[SCAN] Cs2ZrI3Cl3 (space group #42), tellurium substitutional on chlorine (Te_{Cl}) (site 2 of 2), 8.33% Te: net spin magnetization integrated over the cell = 1 μB, maximum atom-resolved spin moment = 0.426 μB
[GAM] ZnB2C8N8, neutral carbon monovacancy (V_{C}) (site 1 of 2) in a sheet, 19-atom cell: net spin magnetization integrated over the cell = 2 μB, maximum atom-resolved spin moment = 1.298 μB
[SevenNet-l3i5 (machine-learned potential)] BaAuGe (space group P213), Sb substituting for Ge, 1 in 8: energy of substitution = -0.44 eV
[HSE] ThIn2PbTe4 (space group #10), zinc substitutional on indium (Zn_{In}) (site 1 of 2), 1 in 8: calculated widest DOS gap near the Fermi level EF = 0.378 eV, calculated energy separation between the highest filled and lowest empty states = 0.000 eV
[r2SCAN+D3(BJ)] CaCu2Sb2O4Se2 (space group I4/mmm), neutral Cu-on-Sb antisite, 44-atom cell: average DOS within approximately ±0.4 eV of the Fermi level = 0.369 states/eV per atom
[mTASK] BeCd4SeS4 (space group #1): hole conductivity effective mass (directional harmonic mean) = 0.473 m₀
[r²SCAN] ScZr2Au6(010) (space group #12), 23.0 Å film: E_vac − EF = 4.44 eV
[TM] RbBiF6(11-20) (space group #148), 3.9 Å film: calculated energy band gap = 3.83 eV
[GGA-PBEsol] FrZnAs(11-20) (space group #187), 8.5 Å film: specific surface energy = 0.32 J/m²
[HSE] RbNbS3(010) (space group #36), 12.2 Å film: electron affinity (EA) = 4.55 eV
[GGA-PBEsol] Fe5O8 (space group C2/m), (100) surface, 14.3 Å film: average DOS within approximately ±0.2 eV of the Fermi level = 0.625 states/eV per atom, spin polarization near EF = -65.76 %, maximum atom-resolved spin moment = 3.577 μB
[HSE] PtAs(10-10) (space group #194), 6.7 Å film: calculated energy band gap = 0.00 eV
[MS1] galena (PbS) (space group #225): median photon energy of the optical transitions = 3.189 eV
[r²SCAN] Ag5SnSe6 (space group #12), neutral silver monovacancy (V_{Ag}) (site 1 of 3), 36-atom cell: average DOS within approximately ±0.4 eV of the Fermi level = 0.399 states/eV per atom
[DFT-LDA] Zn4STe3 (space group #38), selenium substitutional on tellurium (Se_{Te}) (site 1 of 2), 1 in 12 (remark: doubtful: it includes the strain energy of another functional's geometry): energy of substitution = -0.67 eV
[GGA-PBEsol] PtPd9Ag2 (space group #123), neutral silver monovacancy (V_{Ag}), 24-atom cell: average DOS within approximately ±0.4 eV of the Fermi level = 1.391 states/eV per atom
[GGA-PBEsol] Al5InPAs5 (space group #146): E_f = -0.40 eV atom⁻¹
[r²SCAN] Sr2Ga2Al (space group C2/m): average DOS within approximately ±0.2 eV of the Fermi level = 0.497 states/eV per atom
[r2SCAN+D4] In2Ga3P3S3 (space group #6), neutral phosphorus monovacancy (V_{P}) (next to 4 Ga), 33-atom cell, from the pure elements: ΔEf = 3.86 eV
[AM05] Sr5CaZn6(100) (space group #65), 8.0 Å film: average DOS within approximately ±0.2 eV of the Fermi level = 0.641 states/eV per atom
[TASK] Sr2TeBr2 (space group #166): electron effective mass m* = 0.67 m₀
[rev-vdW-DF2] Pt5Se7Te3 (space group #156): average DOS within approximately ±0.4 eV of the Fermi level = 0.345 states/eV per atom
[GGA-PBEsol] Mg2PdNi (space group #123), cobalt substitutional on nickel (Co_{Ni}), 12.5% Co: average DOS within approximately ±0.4 eV of the Fermi level = 0.414 states/eV per atom
[DFT-LDA] NiAgAl3(11-20) (space group #160), 7.1 Å film: E_vac − EF = 4.29 eV
[GGA-PBEsol] Sr2Ir3AgSn4 (space group #115), neutral tin monovacancy (V_{Sn}) (site 2 of 3), 30-atom cell: average DOS within approximately ±0.4 eV of the Fermi level = 0.613 states/eV per atom
[HSE] GaGe2Sb (space group I-42d), (110) surface, 8.4 Å film: calculated energy band gap = 0.00 eV
[r²SCAN] PrSF (space group #129): maximum atom-resolved spin moment = 1.865 μB
[DFT-LDA] Hf2S3Se (space group #11), two-dimensional crystal, 1 layer: VBM depth below vacuum = 6.18 eV
[EV93] Mo3Rh5 (space group Amm2), neutral Rh vacancy (site 3 of 3), 32-atom cell: average DOS within approximately ±0.4 eV of the Fermi level = 0.866 states/eV per atom
[SevenNet-0 (machine-learned potential)] Hf3RhCo2Al3 (space group P-62m): average volume per atom = 16.1 Å3/atom
[GGA-PBEsol] Nb5WC3 (space group #156), tantalum substitutional on tungsten (Ta_{W}), 1 in 4: average DOS within approximately ±0.4 eV of the Fermi level = 0.454 states/eV per atom
[GGA-PBEsol] Co4Pt4Ni (space group #139), silver substitutional on platinum (Ag_{Pt}), 1 in 12: average DOS within approximately ±0.4 eV of the Fermi level = 1.064 states/eV per atom, spin polarization near EF = -46.53 %, net spin magnetization integrated over the cell = 26.57 μB, maximum atom-resolved spin moment = 1.866 μB